Crystal  Symmetry  System  Theory  V/N [Å^3/atom]
Hg1 Pb1 S1 Se1  R3m  at 1 GPa  PBEsol  24
Al1 Ru5 Ta2 Ti2  Amm2  -2% uniaxial strain along [001]  PBEsol  14